* Nb (space group Im$\bar{3}$m), substitutional Cr atom, substitution level 1/32: hybrid DFT (HSE06) density of states within about 0.4 eV of the Fermi level 1.096 states/eV per atom
* Zr3Ta4C7 (space group P1), neutral Ta vacancy (site 3 of 4), 42-atom cell, from the pure elements: DFT (r2SCAN) defect formation energy 5.52 eV